First-principles data

We ran r2SCAN on CuZnO₂ in P3m1 (lattice parameters set to CdZnO₂ values) (remark: doubtful: a control may not isolate what it is meant to, or may not be quite as described) and found that its total magnetic moment per atom is 0.21 μB/atom. When LiAlTe₂ (lithium aluminum telluride) in R3̄m is calculated with PBE, the min. optical phonon freq. at Γ (imag. as negative) is 60.73 cm⁻¹. When smithsonite (zinc carbonate) (+1.6% biaxial strain parallel to (0001)) is calculated with LDA, the computed band gap is 3.59 eV. When W₄Mo₂Ir₃Ag₃ in Pm is calculated with LDA, the density of states within about 0.4 eV of the Fermi energy is 0.664 states/eV per atom. When Ge₃CO₈ in C2 is calculated with HSE03, the computed band gap is 5.15 eV. When Mg₄SeTe₃ in P4̄m2 (-0.75% biaxial strain parallel to (100)) is calculated with PBEsol, the volume per atom is 31.2 Å³/atom. When Pb3HfZr2O9 in Cmmm is calculated with PBEsol (remark: doubtful), the effective mass of electrons is 0.29 mₑ. We ran PBEsol on CsCl-type IrAl (remark: doubtful) and found that its density of states within about 0.2 eV of the Fermi energy is 0.267 states/eV per atom.